Calculated properties

When a Si dangling bond (backed by three Si, a centre of the Pb family) with added H near the interface of Si2N2O on Si(001) (0.9 Å into the Si from interface 1) is calculated with r2SCAN (remark: one site in one model; a lower structure may be missing; the same calculation in HSE06 missed its lab check), the H binding energy for a Fermi level at the top of the Si valence band, measured from interstitial H lying 8.4 Å into the Si (positive means bound) is 1.93 eV, the binding energy E_B (reference: H interstitial 8.4 Å into the Si, E_F = (E_C + E_V)/2 in Si, positive means bound) is 2.31 eV and the E_bind w.r.t. interstitial H lying 8.4 Å into the Si (ε_F = E_CBM of Si, positive if exothermic) is 2.37 eV.